Calculated properties

rearrangement cyclo[C(CH3)N(CH3)SiHN(CH3)]* → SiHN(C(CH3)(NCH3))(CH3)* on Ni (111) | rev-vdW-DF2 (remark: not checked against measurements) | reaction energy E_rxn, non-interacting separate adsorbates -0.37 eV
reaction ZrCp2Cl2* → Zr(cyclo[CCHCHCHCH])CpCl2* + H* on Al-terminated D023-ZrAl3(110) | r²SCAN+rVV10//rev-vdW-DF2 (remark: this method puts whole depositions too far uphill) | reaction energy E_rxn, non-interacting separate adsorbates -0.26 eV
SiHCl3* → SiHCl2* + Cl* on the Si-terminated Mo3Si(110) surface with 3.7 PF3/nm² preadsorbed, surface cell area 1.35 nm² | r²SCAN+rVV10//rev-vdW-DF2 (remark: not checked against measurements) | reaction energy E_rxn, non-interacting separate adsorbates -0.44 eV
Ru(10-10) with its terrace covered by 9.8 O per nm², etch step *RuO + *O → RuO2(g) (the Ru is an adatom, and takes O from the terrace), 0.92 nm² surface cell | r²SCAN+rVV10 (remark: not checked against measurements; a structure isn't fully relaxed; another form of the site takes a further ligand with no barrier; its electronic state is in doubt; r2SCAN+rVV10's magnetism here may be an artefact; the open-shell product is less sure) | net reaction energy after product desorption 3.10 eV
(110)-oriented In0.5Ga0.5As with a clean surface, etch step *InCl2 + Cl2(g) → *InCl2-Cl + Cl (on 1 As and 1 In), where Cl is shared with In (Cl2 splitting its Cl-Cl bond; once the site has reacted with 2 Cl2), 1.46 nm² surface cell | r²SCAN+rVV10 (remark: not checked against measurements; a surface atom is also pulled from its site; the alloy is an ordered stand-in; the reacting atom has left the lattice) | reaction energy relative to the separated reactants -1.98 eV
reaction Al(C2H5)3Cl(a) + Cu(a) → Al(C2H5)2Cl(a) + Cu(C2H5)(a) on Al/Cu-terminated (101) θ-CuAl2 | RPBE//rev-vdW-DF2 (remark: this method puts whole depositions too far uphill) | reaction energy E_rxn, non-interacting separate adsorbates -0.36 eV
conversion of the ring species cyclo[C(CH2CH3)CH2CH2CH2CH2]* to cyclo[C(CH2CH3)CH2CH2CH2CH]* with release of H* onto Ir(100) | optB88-vdW//rev-vdW-DF2 (remark: not checked against measurements) | reaction energy E_rxn, non-interacting separate adsorbates -0.70 eV
hydrogenated amorphous SiC with 42 atomic percent hydrogen (simulated as Si40C44H60), reaction Si-CH3 + CH3OH → Si-OCH3 + CH4 of one molecule with one Si-CH3 bond, arithmetic mean across 3 typical bonds | r²SCAN on r²SCAN+rVV10 geometries (remark: the same calculation in r2SCAN+rVV10 missed its lab check on reaction energies; the glass is a bond-switching model) | energy change on reaction (starting from the free gas and the empty glass, by-product lost to the gas phase, negative if energetically favoured) -1.18 eV
dissociation of adsorbed CH3OH into adsorbed CH2OH and H on PF3-precovered Rh(111) (3.0 PF3 per nm²), surface cell area 1.01 nm² | rev-vdW-DF2 (remark: not checked against measurements) | reaction energy E_rxn, non-interacting separate adsorbates -0.11 eV
rearrangement of adsorbed Ta(CH3O)4(NH3) to adsorbed Ta(CH3OH)(CH3O)3(NH2) on the N-terminated (10-11) surface of ε-TaN | optB88-vdW//rev-vdW-DF2 (remark: this method puts whole depositions too far uphill) | reaction energy E_rxn, non-interacting separate adsorbates 0.49 eV
clean Si0.5Ge0.5(100)-p(2×2) with buckled dimers, etch step (*Ge)(*GeCl)(*Si)SiCl → the surface without it + SiCl2(g) (SiCl2 leaving, with its neighbour's Cl; once the site has reacted with 1 Cl2), 1.22 nm² surface cell | r²SCAN+rVV10 (remark: this method missed its lab check on desorption; for the first to leave a perfect terrace; one random arrangement of the alloy) | ΔE_r (final state: separated products) 4.42 eV
a-Si3N4 surface at coverages of 4.3 nm⁻² for NH2 and 4.3 nm⁻² for NH, etch step (*N)2SiF2 + HF(g) → (*N)SiF3 + *NH (HF breaking the Si-N back bond, with a neighbouring group of the surface as the proton's relay; once the site has reacted with 1 HF), attack on the 1.73 Å bond of the Si with pre-reaction bonds to F (1.59, 1.60 Å) and N (1.72, 1.73 Å), in a cell of 1.16 nm² | rev-vdW-DF2//r²SCAN+rVV10 (remark: not checked against measurements; its edge-sharing tetrahedra may be unusually reactive; one patch of a glass that a learned potential made; one site of one small amorphous model; the surface is metastable, as it has a lower form) | product energy relative to the separated reactants -1.17 eV
α-AlF3(01-12) at its fivefold site, ligand transfer F* + HCl → Cl* + HF, which hands Cl to a top Al atom (originally bonded to 5 F), 1.92 nm² cell | ωB97M-V//r²SCAN+rVV10 (remark: not checked against measurements; the ligand ends on another atom) | energy of reaction between the separated reactants and the separated products 0.31 eV
unterminated amorphous InGaZnO4, reaction WF6 → WF5* + F* (dissociative adsorption), 1.16 nm² supercell | HSE06-D3(BJ)//r²SCAN+rVV10 (remark: not checked against measurements; a surface atom is also pulled from its site; one patch of a glass that a learned potential made) | ΔE_rxn relative to the separated reactants, best site found -2.80 eV
decomposition of chemisorbed or physisorbed TiI2 to surface-bound TiI and I on Si/Ti-terminated Ti5Si3(0001) | RPBE//rev-vdW-DF2 (remark: this method puts whole depositions too far uphill; the program warned about an electronic state) | reaction energy E_rxn, non-interacting separate adsorbates -0.43 eV
(10-10) face of AlN with no preadsorbed species, etch step *NH2 + *NH → *N + NH3(g) (NH3 forming from NH2 and a neighbouring NH; once the site has reacted with 3 HBr), 0.93 nm² surface cell | r²SCAN+rVV10 (remark: not checked against measurements; other bonds change too; the initial surface may have a lower form) | reaction energy (to the separated products, at the best site found) 3.96 eV
methylated silica glass (SiCOH) with equal numbers of methyl groups and Si atoms (simulation cell Si22C22O33H66), reaction Si-CH3 + CH3OH → Si-OCH3 + CH4 of one molecule with one Si-CH3 bond, a single 1.85 Å bond, picked for its low TS energy, between the attacked Si (bound to 2 O, 2 C) and the leaving C (bound to 3 H, 1 Si, angles to the bond 111°, 111°, 112°) | PBE0-D3(BJ) on r²SCAN+rVV10 geometries (remark: the same calculation in r2SCAN+rVV10 missed its lab check on reaction energies; the glass is a bond-switching model) | energy change on reaction (starting from the free gas and the empty glass, by-product lost to the gas phase, negative if energetically favoured) -1.19 eV
the reaction HBr* → Br* + H* on Si/Ti-terminated C54-TiSi2(131) (axes a < b < c) | r²SCAN+rVV10//rev-vdW-DF2 (remark: not checked against measurements) | reaction energy E_rxn, non-interacting separate adsorbates -1.69 eV
amorphous SiO2 of low density, reaction Si-O + HCl → Si-Cl + H-O of one molecule with one Si-O bond, at one 1.62 Å bond picked for a low transition state, with the attacked Si bonded to 4 O, and the leaving O to 2 Si at an angle of 129° to the bond | r²SCAN+rVV10 (remark: this method missed its lab check on reaction energies; the glass is a bond-switching model; the attacked bond doesn't fully break) | reaction energy ΔE referenced to the isolated molecule and the bare glass, negative if favorable 0.47 eV
Al(C2H5)* → Al* + C2H5* on the Al-terminated Ni2Al3(10-11) surface | r²SCAN+rVV10//rev-vdW-DF2 (remark: this method puts whole depositions too far uphill) | reaction energy E_rxn, non-interacting separate adsorbates -0.27 eV
cyclo[CH(CH2CH3)CH2CH2CH2CH2](ads) → cyclo[C(CH2CH3)CH2CH2CH2CH2](ads) + H(ads) over Al-terminated NiAl (100) | rev-vdW-DF2 (remark: not checked against measurements) | reaction energy E_rxn, non-interacting separate adsorbates -0.37 eV
porous low-k organosilicate glass (SiCOH) with two methyl groups per three Si atoms (simulated as Si27C18O45H54), reaction Si-O + CH3OH → Si-OCH3 + H-O of one molecule with one Si-O bond, one site selected for low final-state energy, d(Si–O) = 1.63 Å, ∠Si–O–Si = 138°, attacked Si with 3 O and 1 C neighbors, leaving O with 2 Si | r²SCAN+rVV10 (remark: this method missed its lab check on reaction energies; the glass is a bond-switching model) | reaction energy ΔE referenced to the isolated molecule and the bare glass, negative if favorable -0.44 eV
reaction SiH2CH3* → CH3* + SiH2* on Mo/Si-terminated tetragonal MoSi2(110) | optB88-vdW//rev-vdW-DF2 (remark: not checked against measurements) | reaction energy E_rxn, non-interacting separate adsorbates 0.27 eV
the reaction SiH3Cl* → SiH3* + Cl* on Si-terminated TaSi2(10-12) precovered with 7.9 CH3 per nm², 1.53 nm² cell | RPBE//rev-vdW-DF2 (remark: not checked against measurements; the surface itself rearranges; an adsorbed state may be short-lived; it may split as it lands; the layer has a lower arrangement that the search missed) | reaction energy E_rxn, non-interacting separate adsorbates -0.59 eV
reaction Ni(CH2CHCH2)(Cp)* → Ni(CH2CHCH2)* + (Cp)* on Ni/Si-terminated NiSi(010) (axes b < a < c) | r²SCAN+rVV10//rev-vdW-DF2 (remark: this method puts whole depositions too far uphill) | reaction energy E_rxn, non-interacting separate adsorbates -1.99 eV
CuCl(110), ligand transfer Cl* + Hdmae → dmae* + HCl (dmae = 2-dimethylaminoethoxide), which hands dmae to a top Cu atom (originally bonded to 3 Cl), 1.60 nm² surface cell | rev-vdW-DF2//r²SCAN+rVV10 (remark: not checked against measurements; the product has a lower form; the whole slab distorted, so it may not be the real surface) | energy of reaction between the separated reactants and the separated products 1.01 eV | product desorption energy 0.42 eV
reaction Cu(CF2C(O)CHC(CF3)O)(cod)* → Cu(CF2C(O)CHC(CF3)O)* + cod* on Al/Cu-terminated η2-CuAl(001) (axes b < c < a), cod: 1,5-cyclooctadiene | optB88-vdW//rev-vdW-DF2 (remark: this method puts whole depositions too far uphill) | reaction energy E_rxn, non-interacting separate adsorbates -0.35 eV
otherwise bare GaAs(110), reaction PHC(CH3)3* → PH* + H* + CH2C(CH3)2(g) (β-hydride elimination; the group's β H atom goes to a surface As atom that is three or more bonds from its site) at two bonded surface atoms (Ga-PHC(CH3)3 and As-H), 1.35 nm² surface cell | r²SCAN+rVV10 (remark: not checked against measurements) | energy of reaction to the separated products 2.42 eV | energy of reaction to the adsorbed products (desorption not included) 2.08 eV | desorption energy of the gaseous product 0.34 eV
reaction Hf(N(CH3)2)3(Cp)* → Hf(cyclo[CCHCHCHCH])(N(CH3)2)3* + H* on Hf/N-terminated HfN(100) | RPBE//rev-vdW-DF2 (remark: this method puts whole depositions too far uphill; an adsorbate's ring lies on the surface, and has nearly left its metal) | reaction energy E_rxn, non-interacting separate adsorbates -1.69 eV
Ge(110), with one H on each top Ge atom, etch step (*Ge)(*GeH)2Ge• + HF(g) → (*Ge)(*GeH)2GeF + H(g) (the dangling bond taking F from HF), 1.36 nm² cell | rev-vdW-DF2//r²SCAN+rVV10 (remark: not checked against measurements) | energy of reaction between the separated reactants and the separated products 1.25 eV
amorphous La2Si2O7, reaction Si-O + H2 → Si-H + H-O of one molecule with one Si-O bond, at one 1.63 Å bond picked for a low transition state, with the attacked Si bonded to 4 O, and the leaving O to 1 Si and 2 La at angles of 99° and 124° to the bond | r²SCAN+rVV10 (remark: this method missed its lab check on reaction energies; a learned potential made the glass; other bonds change too; the search is unsure in glasses with a metal; includes a lasting rearrangement of the glass) | reaction energy ΔE referenced to the isolated molecule and the bare glass, negative if favorable 0.51 eV
a-Si2N2O, reaction Si-N + CH3OH → Si-OCH3 + H-N of one molecule with one Si-N bond, one site selected as typical, initial bond length 1.69 Å, attacked Si linked to 1 O and 3 N, leaving-group N to 3 Si at 90° and 156° to the bond being broken | rev-vdW-DF2 on r²SCAN+rVV10 geometries (remark: the same calculation in r2SCAN+rVV10 missed its lab check on reaction energies; a learned potential made the glass; other bonds change too; the attacked bond doesn't fully break) | reaction energy ΔE referenced to the isolated molecule and the bare glass, negative if favorable 2.69 eV